hexagonal GaN, Mg_Ga–V_Ga complex, M_tot = 3 μ_B at q = -1, M_tot = 2 μ_B at q = -2
functional: HISS
remark: the spin is unsure; the pair isn't bound at some charges; such barriers missed their lab check, and real ones can be far lower
Marcus activation energy for electron capture by the defect in charge state -1: 0.56 eV
Marcus barrier height for hole trapping at the defect with charge -2: 0.70 eV

clean AlAs(001)-c(4×4)β, reaction Si2H6(g) → SiH3* + SiH3* (dissociative adsorption) at the two atoms of one dimer (bare As and bare As), centrally placed dimer of its block, 1.28 nm² slab cell
functional: RPBE//r2SCAN+rVV10
remark: not checked against measurements
reactant E_ad (negative for exothermic adsorption): 0.34 eV

Ir(CH2CHCH2)(CH2CCH2) adsorbed on silicon-terminated IrSi(011) (lattice axes b < a < c) with a precoverage of 15.3 Si per nm², surface cell area 1.57 nm²
functional: RPBE//rev-vdW-DF2
remark: the same calculation in rev-vdW-DF2 missed its lab check on clean surfaces; the surface itself rearranges; the layer is metastable; it binds differently on the clean surface
change in adsorbate binding energy from the clean surface (positive = weakened, negative = strengthened): -0.64 eV

Si(111) with a full top-site F termination (one F per top Si atom) after adsorbing 3.5 F per nm², reaction HF(g) → F(surface) + 1/2 H2(g), 1.15 nm² surface cell
functional: HSE06//r2SCAN+rVV10
remark: r2SCAN+rVV10 missed its lab check on metals; a rebuilt layer, which a real surface needn't reach
cumulative average reaction energy up to this coverage, starting from zero: -0.74 eV

clean (111) surface of Cu2O, C atom (bonded to H, 2 C and Hf; one of 5 alike) of intact adsorbed HfCp(NMe2)3, θ = 0.81 nm⁻²
functional: r2SCAN ΔSCF on r2SCAN+rVV10 geometries
remark: its lab check passed, but had no case like this; another termination may be more stable; the surface is metastable, as it has a lower form; partly dissociated, with a bond stretched by over 18%; less sure, as electrons probably drifted into a level that the hole pulls down
binding energy E_b of the carbon 1s level with respect to the vacuum level of the surface without adsorbates (calibrated to one measured line): 290.20 eV

elementary step Ir(acac)(CO)2(ads) → Ir(acac)(CO)(ads) + CO(ads) on NH-precovered Ir(211) (7.7 NH/nm²), 1.82 nm² cell, acac: acetylacetonate
functional: rev-vdW-DF2
remark: this method missed its lab check on clean surfaces' barriers; it may split as it lands; the barrier may be far too high, as the path may not begin at the reactant's lowest pose; the surface itself rearranges; the layer rearranges into a higher form than its reference, and a lower one may exist
forward activation barrier from the adsorbed reactant: 0.69 eV

amorphous ternary oxide containing indium and gallium in a mole ratio of 1 to 2, In atom (neighbours O at 2.02, 2.13, 2.14, 2.16, 2.19 and 2.50 Å; nearest metal Ga at 3.13 Å), pristine, quenched model 7
functional: r2SCAN ΔSCF
remark: not checked against measurements; a learned potential made the glass
core-electron binding energy shift ΔCEBE of In 3d from the In mean in the defect-free film: -0.39 eV

SiBr3Cl* → SiBr3* + Cl* on the Mo/Si-terminated (110) surface of tetragonal MoSi2
functional: optB88-vdW//rev-vdW-DF2
remark: not checked against measurements
reaction energy relative to isolated adsorbed species, without coadsorbate interactions: -0.41 eV

wurtzite ZnO, Li_Zn–S_O complex, charge 0, spin 1/2, about Cs symmetry, nucleus: Zn with 3 O at 1.93 to 1.95 Å and 1 S at 2.30 Å, 2.3 Å from the atom with the most spin
functional: DD-PBE0 on HSE06 geometries
remark: this charge is never the stable one
⁶⁷Zn electric quadrupole coupling e²qQ/h: 21.4 MHz
N↑ − N↓ in the atom's Voronoi cell: 0.016 electrons

clean 4H-SiC(11-20) surface, N atom (in C4H12NSi; bonded to 2 C and Si, and to Si of the surface) of reacted SiMe3(NMe2) (split into C4H12NSi (on C and Si) and CH3 (on Si)), θ = 0.93 nm⁻²
functional: PBEsol ΔSCF on r2SCAN+rVV10 geometries
remark: not checked against measurements; other products may be lower
N 1s core-level shift relative to N bonded to 2 C and one Si in gas-phase SiMe3(NMe2): 1.80 eV

underdense amorphous InGaZnO4 of density 4.75 g/cm³, O atom (bonded to 1 In and 2 Zn; 2.04 Å from the defect) at an O vacancy (charge +2; the missing O was bonded to 1 In and 3 Zn; nearest metals Zn at 2.0 Å, Zn at 2.5 Å, In at 2.5 Å, Zn at 2.9 Å and Zn at 3.2 Å)
functional: DFT (r2SCAN)
remark: such values missed their lab check; a learned potential made the glass
NQCC C_Q for ¹⁷O: 4.91 MHz
asymmetry η_Q of the quadrupole coupling tensor: 0.70

the transition state of the gas-phase ligand exchange TiF4 + GeH4 → TiHF3 + GeH3F, singlet path
functional: ωB97X-D3(BJ)
unsigned imaginary frequency ν_i: 287 cm^-1
d(Ti–Ge) of the additional bond between the reactants: 3.08 Å
Mayer bond order of the extra titanium–germanium bond connecting the two reactant fragments: 0.21
Hirshfeld group charge Q of the atoms originating from the first reactant: -0.16 e

Si-site Al near the boundary between SiO2 and polar-face 4H-SiC, 3.2 Å into 4H-SiC from interface 1 (Si face, (0001), 4H-SiC/SiO2), site bonded to 4 C
functional: hybrid DFT (HSE06)
remark: one site in one model
net spin magnetic moment in charge state -1: 0.00 μB
nearest-neighbor distance of the Al atom, to C, charge state -1: 1.979 Å
intrinsic atomic orbital (IAO) partial charge of Al in charge state -1: 0.78 e

single W interstitial in bond-switching amorphous SiO2 of ordinary density, q = +2, midgap Fermi level, mean over the most stable site in each supercell
functional: HSE06 on r2SCAN geometries
remark: not checked against measurements; the glass is a bond-switching model
solution energy (atomic W reference): -1.31 eV

w-AlN, Pt_Al, charge +2, spin 1/2, about Cs symmetry, nucleus: N with 3 Al at 1.90 to 1.95 Å and 1 Pt at 1.97 Å, 1.97 Å from the atom with the most spin, mean of 2 alike
functional: hybrid DFT (HSE06)
smallest-magnitude principal value of the ¹⁴N hyperfine tensor: -0.83 MHz
¹⁴N principal hyperfine coupling constant (middle by magnitude): 1.20 MHz
principal ¹⁴N hyperfine coupling constant of largest magnitude: 33.0 MHz
core-polarization correction to the ¹⁴N Fermi-contact hyperfine coupling: -9.95 MHz

AlV2C (P6_3/mmc), vacancy-assisted Mo migration, occupying the Al lattice site, associated with a missing Al atom
functional: optB86b-vdW on r2SCAN geometries
remark: not checked against measurements; activation energies built on it missed their lab check
migration energy in the (001) plane: 1.17 eV
peak energy of the highest impurity–vacancy exchange step, measured from the most strongly bound impurity–vacancy pair: 1.17 eV